Simulation summary

With r2SCAN+SOC, we obtain for the point defect Sn_Cr in A15 trichromium silicide (substitution level 1/24) a density of electronic states g(E) within roughly 0.4 eV on either side of the Fermi level of 0.694 states/eV per atom.
With r2SCAN+SOC, we obtain for the neutral point defect V_Ca in Ca-Y-Ag-Cu compound CaYAgCu in F-43m (calculated in a cell of 32 atoms) a density of electronic states g(E) within roughly 0.4 eV on either side of the Fermi level of 0.706 states/eV per atom.
Calculations on V substituting for Cr in Sc2CrIr5B2 in P4/mbm (1 in 4) with r2SCAN yield a density of electronic states g(E) within roughly 0.4 eV on either side of the Fermi level of 0.342 states/eV per atom, a spin polarization near the Fermi level of 57.69 % and a max. atomic spin moment ms of 2.987 Bohr magnetons.
With r2SCAN+rVV10, we obtain for the Ti-Ir-Au compound Ti4IrAu in P4/mmm a density of electronic states g(E) within roughly 0.4 eV on either side of the Fermi level of 0.513 states/eV per atom.